DFT results

Within r2SCAN+rVV10, wurtzite AlN with Sc on 41.7% of the cation sites ((0001) film at +1% biaxial strain, one quasi-random Al28Sc20N48 cell, lowest unconstrained path found for polarization reversal in 48 formula units) is found to have a V/N_cation at the transition state of 23.36 Å3, a c/a ratio at the transition state of 1.447 and a calculated band gap (at the transition state) of 2.60 eV.
Within r²SCAN, an O atom (bonded to 2 In and 1 Zn; 2.39 Å from the defect) at interstitial H (charge +1; as a hydroxyl; nearest metals Ga at 2.3 Å, Zn at 2.6 Å, In at 2.6 Å, Zn at 3.1 Å and Zn at 3.4 Å) in reduced-density amorphous InGaZnO4 (ρ = 5.24 g cm⁻³) (remark: such values missed their lab check; a learned potential made the glass) is found to have a C_Q(¹⁷O) of 2.26 MHz and a η (EFG) of 0.86.
Within GGA-PBEsol, antimony-doped wurtzite AlN (16.7% of cation sites) (stress-free, one quasi-random Al40Sb8N48 cell) (remark: not checked against measurements) is found to have an a-axis length of 3.193 angstrom and a unit-cell edge c of 5.140 angstrom.
Within r2SCAN+rVV10, the band of the twist of NH2 bonded to Mo and Si (mixed with the wag of NH2 bonded to Mo and Si; one mode per cell) at the reacting site after the step Mo(CO)6 → Mo(CO)5* + CO on (0001) surface of β-Si3N4 bearing 6.0 NH2 and 6.0 NH per square nanometer (1.5 nm² cell) (remark: the product may have lower forms) is found to have a contribution of the assigned motion to the band of 46 %.